At the PBEsol+D3(BJ) level, the (110) surface of chalcopyrite AgInSe2 (I-42d) (8.8 Å film) (remark: doubtful: it includes the strain energy of another functional's geometry) shows a γ_surf of 0.55 J m-2.

At the DFT-PBE level, Sn2Si3Ge5 (#8) shows a ΔHf of 0.06 eV/atom.